Computed values

Compound, Case, Method, Remark, Base-10 logarithm of the uptake rate on Mo(110) relative to SiOCH at 150 °C, Base-10 logarithm of the uptake rate on Mo(110) relative to SiOCH at 250 °C
"clean Mo(110) vs. methylated amorphous SiO2 as a proxy for SiOCH, with Si-CH3 and OH densities of 2.8 and 1.4 nm⁻²", "initial uptake of bis(ethylcyclopentadienyl)ruthenium after the inhibitor butylphosphonic acid (100 Pa; a full layer wherever it stays), precursor partial pressure 10 Pa", transition-state theory on optB88-vdW//r2SCAN+rVV10 (no better than guessing on published processes), "r2SCAN+rVV10 missed its lab check on sticking probabilities; first steps on ideal surfaces, not a film's selectivity; one patch of a glass that a learned potential made; the slab may have a lower form; this approach missed its lab check on selectivity; uptake on Mo(110) may be too low", -75.5, -61.4